## Fe2GaN (P2_1), +2% (010) biaxial strain
PET-OMat-S (machine-learned potential) results
volume: 11 Å³/atom

## LiBr (I4/mmm), using the LiCl cell parameters
rev-vdW-DF2 results
calculated smallest direct gap: 5.053 eV
measured: unstrained LiBr (NaCl structure, Fm-3m): band gap 7.95 eV

## PtNi3GeSi3 (Pm)
PBEsol results
density of states within about 0.2 eV of the Fermi level: 0.283 states/eV per atom

## Ag2InGe (Fm-3m)
PBE results
density of states within about 0.2 eV of the Fermi level: 0.486 states/eV per atom
mean Fermi velocity: 9.488 10⁵ m/s